Computed values

With r2SCAN, we obtain for Fe at the Mo position (FeMo) in MgMoF₆ in P3̄1c (substitution level 1/6) a computed largest gap near E_F of 0.720 eV and a computed energy of the lowest unoccupied state relative to the highest occupied state of 0.000 eV.
With PBEsol, we obtain for hcp Al in P6₃/mmc a density of states within about 0.4 eV of the Fermi energy of 0.421 states/eV per atom.